[r2SCAN+rVV10] RbSb in Cmmm, non-spin-polarized: computed band gap Eg = 0.00 eV; vs measured: RbSb (phase not stated): band gap = 0.88 eV